First-principles data

Within r2SCAN+rVV10, a (110)-oriented La4N2Se3 surface in C2/c (outermost layer LaN, subsurface Se, from the bulk band edges) is found to have an ionization potential of 4.42 eV.

a (011)-oriented GaVO4 surface in Cmcm (outermost layer 3 O, subsurface O, from the bulk band edges) was studied in HSE06, where its electron affinity equals 4.71 eV.

a (001)-oriented LiBa2GaS4 surface in P2_1/m (outermost layer Ba, subsurface S) was studied in r2SCAN+rVV10, where its computed gap at face equals 2.35 eV.

Cl on O's site in AlTaO4 in I41md (site 8b at 0 0.2 0.25) was studied in HSE06 (remark: further charges may be stable), where its transition level above valence band (+1/0) equals 3.80 eV and its transition level below conduction band (+1/0) equals 0.47 eV.